compound, case, theory, remark, result
gaseous SeMe(tBu), name: (tert-butyl)(methyl)selenium, PBE0-D3(BJ)//ωB97X-D3(BJ), not checked against measurements, adiabatic ionization potential 7.82 eV
rs-GaN with 8.33 cation% Zn and 8.33 cation% Sn, "fully relaxed Ga40Zn4Sn4N48 supercell, one special quasi-random structure", r²SCAN+rVV10, not checked against measurements, cell parameter a 4.255 angstrom
OOH on CO-precovered Rh(111) (9.9 CO/nm²), A = 1.01 nm², optB88-vdW//rev-vdW-DF2, the same calculation in rev-vdW-DF2 missed its lab check on clean surfaces; an adsorbed state may be short-lived, E_form using H2O gas and H2 gas as references 3.32 eV
gas-phase ligand exchange Mo(CH2CHCH2)Cp(CO)2 + Al(CH3)2Cl → MoCpCl(CO)2 + Al(CH2CHCH2)(CH3)2, -, transition-state theory with Eckart tunneling on ωB97M-V//ωB97X-D3(BJ), not checked against measurements; one step's saddle wasn't found in DFT, log10 of the bimolecular rate constant in cm³/(molecule·s) at 100 °C (high-pressure limit) -32.2; log10 of the bimolecular rate constant in cm³/(molecule·s) at 200 °C (high-pressure limit) -27.1; log10 of the bimolecular rate constant in cm³/(molecule·s) at 300 °C (high-pressure limit) -24.3; log10 of the bimolecular rate constant in cm³/(molecule·s) at 400 °C (high-pressure limit) -22.9